Compound & Symmetry & System & Functional & Remark & Result \\
\hline
bare Ru(0001) & - & O atom (in C5H7CuO2; bonded to C, and to Ru of the surface) of the adsorbed product of the step Cu(acac)2 → Cu(acac)* + acac*, coverage 0.99 per nm² & PBEsol ΔSCF on r²SCAN+rVV10 geometries & not checked against measurements; the product may have lower forms & XPS chemical shift of O 1s vs. O bonded to 2 H in H2O(g) (adsorbate-free surface work function added) -3.85 eV \\
copper & Fm-3m, No. 225 & pair of substitutional Al and P atoms on the Cu sublattice, 108-site supercell & RPBE on rescaled r²SCAN geometries & the same calculation in r2SCAN missed its lab check on indium's pairs in Cu and Ag; may not be converged with the k-mesh & binding energy E_b in the most energetically favorable arrangement identified (positive values indicate attraction) 0.013 eV \\
V_O + 2 H near the a-Al2O3/a-InGaZn4O7 interface & - & 6.4 Å into the amorphous InGaZn4O7 from interface 1 & TASK & one site in one model; the glass itself may hold the carrier; the passivant doesn't stay bonded at the defect; a nearby site is lower; a lower state of another sort isn't counted; includes a wider rearrangement of the stack; the same calculation in HSE06 missed its lab check & (+2/0) charge transition level above the a-InGaZn4O7 VBM 1.95 eV \\
InGaZnO4 (amorphous, bare surface) & - & C atom (in C4H10Ga; bonded to 2 H, C and Ga; C-C 1.53 Å, C-Ga 1.96 Å) of reacted GaEt3 (split into C4H10Ga (on O) and C2H5 (on Ga)), coverage 0.86 per nm² & HSE06 ΔSCF on r²SCAN+rVV10 geometries & its lab check passed, but had no case like this; one small patch, and a learned potential made the glass; other products may be lower & C 1s binding energy (referenced to the vacuum level of the adsorbate-free surface, calibrated to one measured line) 289.05 eV \\
Sc(Me-amd)3 adsorbed on Al/Sc-terminated Al3Sc(111) & - & Me-amd: N,N'-dimethylacetamidinate & rev-vdW-DF2 & - & max. Sc-C bond length (adsorbate) 2.65 Å; length of the longest C-C bond within the adsorbed species 1.51 Å \\
clean α-Al2O3(0001) surface & - & ordered monolayer of the phosphonic acid C2H7O3P (R-PO(OH)2 → RPO3H* + H*, R = ethyl, H* on a surface anion) & r²SCAN+rVV10 on rev-vdW-DF2 geometries & this kind of calculation missed its lab check; at one density or more, protons moved, so the layer isn't quite the equation's product; at one density or more, includes a rearrangement of the surface & molecular areal density of lowest energy per molecule (candidates 2.56, 3.41 and 5.11) 2.56 molecules/nm² \\
amorphous HfO2 with 6.7 OH per nm² & - & tetrakis(dimethylamido)hafnium adsorbed on a full inhibitor layer of 3-hexyne (bound by hexyne + H* → C6H11*; 2.5 per nm²), 1.19 nm² cell & ωB97M-V//r²SCAN+rVV10 & not checked against measurements; one patch of a glass that a learned potential made & molecular ΔE_ads (negative for binding) -0.86 eV \\
substitutional Al on one Si site 4.4 Å below the Si-terminated C54-TiSi2(111) surface & - & axes a < b < c & r²SCAN+rVV10 on rescaled rev-vdW-DF2 geometries & the same calculation in rev-vdW-DF2 missed its lab check on pure metals; the clean surface is partly reconstructed & substitution energy of Al for Si relative to bulk Al and bulk Si 0.27 eV \\
α-cristobalite SiO2(101) with 4.9 single silanols per nm² & - & etch step (*O)SiF3 + H2(g) → *OH + SiHF3(g) (H2 breaking the last Si-O back bond; once the site has reacted with 2 HF), 1.63 nm² cell & r²SCAN+rVV10 & - & energy of the highest occupied state of the initial slab, referenced to vacuum -8.26 eV; LUMO level of the slab before the etch step (E_vac = 0) -1.62 eV; dipole change Δμ per cell along the outward surface normal (TS minus starting surface) -0.51 e Å \\
alpha-germanium(II) telluride & - & Zn_Ge, with the pure elements as reservoirs & HSE & not checked against measurements & defect formation energy at mid-gap -0.50 eV; stable charge state q at midgap E_F 0.00 e; energy of formation for net charge 0 with the electron chemical potential at the VBM -0.50 eV \\
gas-phase reaction TeH(NEt2) → TeH2 + EtN=CHMe & - & - & r²SCAN-D4//PBE0-D3(BJ) & not checked against measurements & enthalpy of reaction at 298 K 17.3 kJ/mol \\
hydrogen-passivated Si(100)-2×1 surface with one hydrogen atom on each dimer atom & - & etch step (*Si)2(*SiH)SiH + H2O2(g) → (*Si)2SiH(OH) + *SiH(OH) (H2O2 breaking the Si-Si dimer bond; biaxially strained by +2%), 1.23 nm² cell & HSE06-D3(BJ)//r²SCAN+rVV10 & not checked against measurements & relative energy of the product (separated reactants = 0) -5.19 eV \\
a-Si3N4 slab terminated by NH2 (4.3 nm⁻²) and NH (4.3 nm⁻²) & - & reaction HfI4 → HfI3* + I*, 1.16 nm² cell, gas at 10 Pa & transition-state theory on ωB97M-V//r²SCAN+rVV10 & r2SCAN+rVV10 missed its lab check on sticking probabilities; includes a surface proton's move; its edge-sharing tetrahedra may be unusually reactive; one patch of a glass that a learned potential made; the saddle may be that of another motion; the slab has a lower form; with estimated vibrations & log10 of the first-order rate constant for reaction of the adsorbed species, in s⁻¹, at 250 °C -6.0 \\
aqueous [Hf(C4H4O6)(H2O)6]²⁺ ion & - & square antiprismatic, singlet, ligand bound by 1 alcohol O and 1 carboxyl O, protonated at alcohol O and carboxyl O; ligand, in any protonation state: L-tartrate & ωB97M-V/SMD//B3LYP-D4 with no outer waters & - & intrinsic atomic orbital (IAO) charge of the Hf atom 1.78 e; intrinsic atomic orbital charge on the L-tartrate ligand -1.04 e; average IAO charge per water ligand 0.21 e; most positive IAO partial charge among the hydrogen atoms 0.447 e \\
carborundum & P6_3mc, No. 186 & 4H polytype, in biaxial tension in (10-10), equal strains in the plane, free along its normal & r²SCAN & on a k-mesh that may miss the band edges; past the first instability in r2SCAN & computed E_g (ε_biaxial = 16%) 0.96 eV; computed E_g (ε_biaxial = 18%) 0.88 eV; computed E_g (ε_biaxial = 20%) 0.80 eV; computed E_g (ε_biaxial = 22%) 0.64 eV; computed E_g (ε_biaxial = 24%) 0.42 eV \\
amorphous ternary oxide containing gallium and zinc in a mole ratio of 1 to 5 & - & O atom (bonded to 1 Ga and 3 Zn; 2.67 Å from the defect) at an O vacancy holding two H (charge +2; as one H on metal and a hydroxyl; the missing O was bonded to 4 Zn; nearest metals Zn at 2.1 Å, Zn at 2.2 Å, Zn at 2.3 Å, Zn at 2.8 Å and Zn at 3.7 Å) & HSE06 on r²SCAN geometries & such values missed their lab check; a learned potential made the glass & C_Q(¹⁷O) 2.47 MHz \\
indium monophosphide & F-43m, No. 216 & in tension along [100], other stresses relaxed & RPBE & - & tensile stress (true) at 15% extension 9.37 GPa; tensile stress (true) at 17.5% extension 10.9 GPa; tensile stress (true) at 20% extension 12.3 GPa; tensile stress (true) at 22.5% extension 13.5 GPa; tensile stress (true) at 25% extension 14.5 GPa; tensile stress (true) at 27.5% extension 15.3 GPa \\
reaction of [Fe(H2O)6]²⁺ with C2H7NO in water to give [Fe(C2H7NO)(H2O)4]²⁺ and 2 H2O & - & ligand, in any protonation state: ethanolamine & ωB97M-V/SMD//B3LYP-D4 with 12 explicit outer waters & this method missed its lab check; the method's mean absolute error on like measurements is 1.8 log units & log₁₀ K_bind (25 °C) 5.5; standard-state reaction Gibbs free energy (25 °C) -31.2 kJ/mol \\
disilicon dinitride oxide & Cmc2_1, No. 36 & H_i–N_O pair, charge 0, Cs symmetry, local vibrational mode: the highest of 2, mainly a stretch of N-H & r²SCAN & - & harmonic frequency shift on replacing the defect's hydrogen with deuterium -946.7 cm-1; ν(H)/ν(D) (harmonic, H → D at the defect) 1.369; harmonic ¹⁴N → ¹⁵N isotope shift for the defect N atom -7.6 cm-1 \\
CH3CH2CH2CH(a) → CH3CH2CH2C(a) + H(a) on the (110) face of CsCl-prototype RuSi terminated by both Ru and Si & - & - & RPBE//rev-vdW-DF2 & not checked against measurements & ΔE of reaction with adsorbates at infinite separation -0.13 eV \\
the second transition state in the aqueous cleavage of the Si-N bond of Si(NHSiH3)(OH)2-NHSiH3 (a cluster model of silicon nitride) by water (helped by H3PO4) & - & 3 further explicit waters, etchant at 1 mol/L, associative path; at this point: H transfer & B3LYP-D4/C-PCM & - & length of the Si–N bond to the leaving group 2.005 Å; magnitude of the imaginary wavenumber 577 cm-1 \\
vacant Ta site in amorphous TaN & - & mean over sites & PBEsol on r²SCAN geometries & not checked against measurements; a learned potential made the glass; sites were chosen for an easy hop of the host's atom & Ta–vacancy exchange barrier for a neighbouring Ta atom 1.62 eV \\
SiN(C(CH3)(NCH(CH3)2))(CH(CH3)2) on Co(0001) & - & - & rev-vdW-DF2 & - & smallest bond length between N of the adsorbate and Co of the surface 2.06 Å; smallest bond length between Si of the adsorbate and Co of the surface 2.16 Å; length of the longest C-C bond within the adsorbed species 1.53 Å; max. C-N bond length (adsorbate) 1.49 Å; r(N–Si) within the adsorbate 1.76 Å \\
amorphous In-Ga-Zn-O (In:Ga:Zn = 1:3:6) & - & Zn atom (with a share of the trapped electrons; neighbours O at 1.89 and 1.97 Å; nearest metal Ga at 2.37 Å; 2.52 Å from the defect) at an O vacancy holding one H (charge -1; as H on metal; the missing O was bonded to 2 Ga and 1 Zn; nearest metals Ga at 1.8 Å, Zn at 2.0 Å, Ga at 2.4 Å, Zn at 2.5 Å and Zn at 3.1 Å) & r²SCAN ΔSCF & not checked against measurements; a learned potential made the glass; it may ionize in a larger cell; metals trap two of the electrons, and in HSE06 such forms are almost never as stable as charge +1; without the cell's charged background, about 0.2 eV higher per unit of positive charge & Zn 2p core-level binding energy shift relative to the Zn average in the defect-free film -0.14 eV \\